Task: estimate the r2SCAN+rVV10 result for the reaction MoO2Cl2 → MoO2Cl* + Cl* at a full inhibitor layer of trimethylamine (bound by NMe3 → C3H8N* + ½ H2; 3.3 per nm²), less one molecule per cell, on bare (110) face of molybdenum (slab cell with a surface area of 1.54 nm²) (remark: an unconfirmed saddle).
Answer: Bader charge of the reacting Cl atom at the transition state -0.68 e

Q: What does r2SCAN+rVV10 give for the etch step *CoCl + *Cl → CoCl2(g) (the Co is an adatom, and takes Cl from the terrace) on Co(0001) with 1.2 Cl per nm² on its terrace (0.84 nm² cell)?
A: The Bader charge of the reacting Cl atom at the transition state is -0.59 e.

Q: What does r2SCAN+rVV10 give for the etch step *Al + *OH + HCl(g) + H2O(g) → *Al-Cl + H2O(g) + H2O(g) (HCl turning OH into H2O, with H2O as the proton's relay) on surface-hydroxylated α-Al2O3(0001) with 15.3 OH_br per nm² (A = 1.37 nm² per surface cell) (remark: the saddle covers only a later part of the step; the saddle may be that of another motion)?
A: The Bader charge of the reacting Cl atom at the transition state is -0.77 e.

Q: What does r2SCAN+rVV10 give for the etch step *RuCl + *Cl → RuCl2(g) (the Ru is an adatom, and takes Cl from the terrace) on Ru(0001) with 4.0×10¹⁴ Cl/cm² on its terrace (A = 1.01 nm² per surface cell)?
A: The Bader charge of the reacting Cl atom at the transition state is -0.46 e.